Computed values

rhombohedral ZnAlSbTe in R3m, rhombohedral by Boltzmann equation in r2SCAN+rVV10 -> proportion of κL due to wave-like phonon tunnelling at 300 K (Boltzmann equation, r2SCAN) 0.32 %, r2SCAN+rVV10 anisotropy ratio (max/min) of the lattice thermal conductivity at 300 K 1.11, minimum over directions of the lattice thermal conductivity (LTC) at 300 K using r²SCAN with a dispersion correction 15.23 W/mK, mean fractional phonon linewidth ⟨Γ/ω⟩ at T = 300 K from vdW-corrected r²SCAN 0.7 %, directionally averaged lattice thermal conductivity κL at 300 K from the r2SCAN phonon BTE 16.34 W/mK
CuZn2AlTe4 in I-42m by Boltzmann equation in r2SCAN+rVV10 -> proportion of κL due to wave-like phonon tunnelling at 300 K (Boltzmann equation, r2SCAN) 0.84 %, κL,max/κL,min at 300 K (r2SCAN, BTE) 1.03, smallest principal value of the lattice thermal conductivity tensor at 300 K from the Boltzmann transport equation with r²SCAN 12.28 W/mK, ⟨Γ/ω⟩ (phonon BTE, r2SCAN, 300 K) 1.00 %, average κ_lat (r2SCAN+vdW, 300 K) 12.5 W/mK
1T-PtSe2 in P-3m1 by Boltzmann equation in r2SCAN+rVV10 (remark: relaxed again to a c axis 11% longer than its try's) -> proportion of κL due to wave-like phonon tunnelling at 300 K (Boltzmann equation, r2SCAN) 0.00 %, ⟨Γ/ω⟩ (phonon BTE, r2SCAN, 300 K) 0.30 %
tetragonal barium tungstate by Boltzmann equation in r2SCAN -> proportion of κL due to wave-like phonon tunnelling at 300 K (Boltzmann equation, r2SCAN) 8.58 %, maximum-to-minimum directional phonon thermal conductivity ratio at 300 K from the r²SCAN functional 1.19, lattice thermal conductivity along the least conductive direction at 300 K (r2SCAN) 2.22 W/mK, mean relative phonon linewidth at 300 K (r2SCAN) 2.5 %, directionally averaged lattice thermal conductivity κL at 300 K from the r2SCAN phonon BTE 2.49 W/mK; vs observed: thermal conductivity 3 W/(m K) (single crystal, 298 K)
double perovskite Ba2ScSbO6 by Boltzmann equation in r2SCAN -> proportion of κL due to wave-like phonon tunnelling at 300 K (Boltzmann equation, r2SCAN) 3.31 %, κL,max/κL,min at 300 K (r2SCAN, BTE) 1.00, smallest principal value of the lattice thermal conductivity tensor at 300 K from the Boltzmann transport equation with r²SCAN 8.98 W/mK, mean relative phonon linewidth at 300 K (r2SCAN) 1.5 %, directionally averaged lattice thermal conductivity κL at 300 K from the r2SCAN phonon BTE 8.98 W/mK
4H-SiC in P63mc by Boltzmann equation in r2SCAN -> proportion of κL due to wave-like phonon tunnelling at 300 K (Boltzmann equation, r2SCAN) 0.08 %, κL,max/κL,min at 300 K (r2SCAN, BTE) 1.26, smallest principal value of the lattice thermal conductivity tensor at 300 K from the Boltzmann transport equation with r²SCAN 341.51 W/mK, ⟨Γ/ω⟩ (phonon BTE, r2SCAN, 300 K) 0.13 %, directionally averaged lattice thermal conductivity κL at 300 K from the r2SCAN phonon BTE 400.10 W/mK, mean phonon thermal conductivity κph at 300 K and 20 nm grain size calculated with the r2SCAN functional 31.5 W/mK; vs observed: thermal conductivity 4.9 W/(cm K) (4H, very high purity, lightly n-type)
rhombohedral ordered MgTe0.5Se0.5 in R3m, rhombohedral by Boltzmann equation in r2SCAN+rVV10 -> proportion of κL due to wave-like phonon tunnelling at 300 K (Boltzmann equation, r2SCAN) 1.00 %, κL,max/κL,min at 300 K (r2SCAN, BTE) 1.26, smallest principal value of the lattice thermal conductivity tensor at 300 K from the Boltzmann transport equation with r²SCAN 10.39 W/mK, ⟨Γ/ω⟩ (phonon BTE, r2SCAN, 300 K) 0.80 %, average κ_lat (r2SCAN+vdW, 300 K) 12.2 W/mK
MnAsO4 in P21/c by Boltzmann equation in r2SCAN -> proportion of κL due to wave-like phonon tunnelling at 300 K (Boltzmann equation, r2SCAN) 13.60 %, ⟨Γ/ω⟩ (phonon BTE, r2SCAN, 300 K) 2.41 %
trigonal Mg2In2Se5 in P-3m1, trigonal by Boltzmann equation in r2SCAN+rVV10 -> proportion of κL due to wave-like phonon tunnelling at 300 K (Boltzmann equation, r2SCAN) 3.61 %, κL,max/κL,min at 300 K (r2SCAN, BTE) 5.21, smallest principal value of the lattice thermal conductivity tensor at 300 K from the Boltzmann transport equation with r²SCAN 0.93 W/mK, ⟨Γ/ω⟩ (phonon BTE, r2SCAN, 300 K) 3.53 %, mean phonon thermal conductivity κph at 300 K from r2SCAN (van der Waals interactions included for layered and chain compounds) 3.54 W/mK
wurtz-stannite Cu2HgSiS4 by Boltzmann equation in r2SCAN+rVV10 -> proportion of κL due to wave-like phonon tunnelling at 300 K (Boltzmann equation, r2SCAN) 9.00 %, κL,max/κL,min at 300 K (r2SCAN, BTE) 1.34, smallest principal value of the lattice thermal conductivity tensor at 300 K from the Boltzmann transport equation with r²SCAN 1.32 W/mK, ⟨Γ/ω⟩ (phonon BTE, r2SCAN, 300 K) 3.60 %, directionally averaged lattice thermal conductivity κL at 300 K from the r2SCAN phonon BTE 1.55 W/mK
monoclinic LaPr3Ga4O12 in Pm, monoclinic by Boltzmann equation in r2SCAN -> proportion of κL due to wave-like phonon tunnelling at 300 K (Boltzmann equation, r2SCAN) 11.00 %, κL,max/κL,min at 300 K (r2SCAN, BTE) 1.31, smallest principal value of the lattice thermal conductivity tensor at 300 K from the Boltzmann transport equation with r²SCAN 4.71 W/mK, ⟨Γ/ω⟩ (phonon BTE, r2SCAN, 300 K) 2.90 %, directionally averaged lattice thermal conductivity κL at 300 K from the r2SCAN phonon BTE 5.31 W/mK, mean phonon thermal conductivity κph at 300 K and 20 nm grain size calculated with the r2SCAN functional 2.53 W/mK
hexagonal Sr3Ir(CN)3 in P6_3/m, hexagonal by Boltzmann equation in r2SCAN -> proportion of κL due to wave-like phonon tunnelling at 300 K (Boltzmann equation, r2SCAN) 9.08 %, κL,max/κL,min at 300 K (r2SCAN, BTE) 1.99, smallest principal value of the lattice thermal conductivity tensor at 300 K from the Boltzmann transport equation with r²SCAN 1.61 W/mK, ⟨Γ/ω⟩ (phonon BTE, r2SCAN, 300 K) 3.78 %, directionally averaged lattice thermal conductivity κL at 300 K from the r2SCAN phonon BTE 2.14 W/mK
tetragonal CdGa2GeAs4 in I-42m, tetragonal by Boltzmann equation in r2SCAN+rVV10 -> proportion of κL due to wave-like phonon tunnelling at 300 K (Boltzmann equation, r2SCAN) 0.95 %, κL,max/κL,min at 300 K (r2SCAN, BTE) 1.08, smallest principal value of the lattice thermal conductivity tensor at 300 K from the Boltzmann transport equation with r²SCAN 11.73 W/mK, ⟨Γ/ω⟩ (phonon BTE, r2SCAN, 300 K) 0.84 %, average κ_lat (r2SCAN+vdW, 300 K) 12.33 W/mK
chalcopyrite silver indium sulfide by Boltzmann equation in r2SCAN -> proportion of κL due to wave-like phonon tunnelling at 300 K (Boltzmann equation, r2SCAN) 10.74 %, κL,max/κL,min at 300 K (r2SCAN, BTE) 1.04, smallest principal value of the lattice thermal conductivity tensor at 300 K from the Boltzmann transport equation with r²SCAN 0.94 W/mK, ⟨Γ/ω⟩ (phonon BTE, r2SCAN, 300 K) 3.06 %, directionally averaged lattice thermal conductivity κL at 300 K from the r2SCAN phonon BTE 0.96 W/mK, mean phonon thermal conductivity κph at 300 K and 20 nm grain size calculated with the r2SCAN functional 0.536 W/mK
chalcopyrite MgSiAs2 in I-42d by Boltzmann equation in r2SCAN -> proportion of κL due to wave-like phonon tunnelling at 300 K (Boltzmann equation, r2SCAN) 0.60 %, maximum-to-minimum directional phonon thermal conductivity ratio at 300 K from the r²SCAN functional 1.02, lattice thermal conductivity along the least conductive direction at 300 K (r2SCAN) 21.08 W/mK, mean relative phonon linewidth at 300 K (r2SCAN) 0.5 %, directionally averaged lattice thermal conductivity κL at 300 K from the r2SCAN phonon BTE 21.22 W/mK
tetragonal Zn4BeS5 in I-4m2, tetragonal by Boltzmann equation in r2SCAN -> proportion of κL due to wave-like phonon tunnelling at 300 K (Boltzmann equation, r2SCAN) 0.80 %, κL,max/κL,min at 300 K (r2SCAN, BTE) 1.35, smallest principal value of the lattice thermal conductivity tensor at 300 K from the Boltzmann transport equation with r²SCAN 15.85 W/mK, ⟨Γ/ω⟩ (phonon BTE, r2SCAN, 300 K) 1.20 %, κl,avg at T = 300 K (r²SCAN) 19.53 W/mK
tetragonal Zr3GeO8 in I-42m, tetragonal by Boltzmann equation in r2SCAN -> proportion of κL due to wave-like phonon tunnelling at 300 K (Boltzmann equation, r2SCAN) 11.00 %, κL,max/κL,min at 300 K (r2SCAN, BTE) 1.27, lattice thermal conductivity along the least conductive direction at 300 K (r2SCAN) 3.80 W/mK, ⟨Γ/ω⟩ (phonon BTE, r2SCAN, 300 K) 2.30 %, directionally averaged lattice thermal conductivity κL at 300 K from the r2SCAN phonon BTE 4.52 W/mK
hexagonal CaGa2P2 in P6_3/mmc, hexagonal by Boltzmann equation in r2SCAN -> proportion of κL due to wave-like phonon tunnelling at 300 K (Boltzmann equation, r2SCAN) 2.25 %, κL,max/κL,min at 300 K (r2SCAN, BTE) 1.38, smallest principal value of the lattice thermal conductivity tensor at 300 K from the Boltzmann transport equation with r²SCAN 7.80 W/mK, ⟨Γ/ω⟩ (phonon BTE, r2SCAN, 300 K) 0.87 %, κl,avg at T = 300 K (r²SCAN) 9.8 W/mK
half-Heusler HfNiSn in F-43m by Boltzmann equation in r2SCAN -> proportion of κL due to wave-like phonon tunnelling at 300 K (Boltzmann equation, r2SCAN) 0.41 %, κL,max/κL,min at 300 K (r2SCAN, BTE) 1.00, smallest principal value of the lattice thermal conductivity tensor at 300 K from the Boltzmann transport equation with r²SCAN 19.05 W/mK, ⟨Γ/ω⟩ (phonon BTE, r2SCAN, 300 K) 0.53 %, κl,avg at T = 300 K (r²SCAN) 19.05 W/mK; vs observed: thermal conductivity 7 W/(m K) (MgAgAs type, 298 K, approximate value)
tetragonal Cu3GaS4 in I-42m, tetragonal by Boltzmann equation in r2SCAN -> proportion of κL due to wave-like phonon tunnelling at 300 K (Boltzmann equation, r2SCAN) 0.84 %, ⟨Γ/ω⟩ (phonon BTE, r2SCAN, 300 K) 1.97 %
trigonal BaSr2O3 in P-3m1, trigonal by Boltzmann equation in r2SCAN -> proportion of κL due to wave-like phonon tunnelling at 300 K (Boltzmann equation, r2SCAN) 6.24 %, κL,max/κL,min at 300 K (r2SCAN, BTE) 1.02, smallest principal value of the lattice thermal conductivity tensor at 300 K from the Boltzmann transport equation with r²SCAN 4.15 W/mK, ⟨Γ/ω⟩ (phonon BTE, r2SCAN, 300 K) 3.81 %, directionally averaged lattice thermal conductivity κL at 300 K from the r2SCAN phonon BTE 4.20 W/mK, mean phonon thermal conductivity κph at 300 K and 20 nm grain size calculated with the r2SCAN functional 2.23 W/mK
monoclinic ordered Mg0.25Zn0.75O in Cm, monoclinic by Boltzmann equation in r2SCAN -> proportion of κL due to wave-like phonon tunnelling at 300 K (Boltzmann equation, r2SCAN) 0.63 %, κL,max/κL,min at 300 K (r2SCAN, BTE) 1.21, smallest principal value of the lattice thermal conductivity tensor at 300 K from the Boltzmann transport equation with r²SCAN 26.45 W/mK, ⟨Γ/ω⟩ (phonon BTE, r2SCAN, 300 K) 0.92 %, κl,avg at T = 300 K (r²SCAN) 28.4 W/mK
Hf2AlN MAX phase in P6_3/mmc, hexagonal by Boltzmann equation in r2SCAN -> proportion of κL due to wave-like phonon tunnelling at 300 K (Boltzmann equation, r2SCAN) 0.25 %, ⟨Γ/ω⟩ (phonon BTE, r2SCAN, 300 K) 0.63 %
monoclinic Ag2HfTe3 in C2/m, monoclinic by Boltzmann equation in r2SCAN -> proportion of κL due to wave-like phonon tunnelling at 300 K (Boltzmann equation, r2SCAN) 13.72 %, κL,max/κL,min at 300 K (r2SCAN, BTE) 1.84, smallest principal value of the lattice thermal conductivity tensor at 300 K from the Boltzmann transport equation with r²SCAN 0.56 W/mK, mean relative phonon linewidth at 300 K (r2SCAN) 5.9 %, directionally averaged lattice thermal conductivity κL at 300 K from the r2SCAN phonon BTE 0.81 W/mK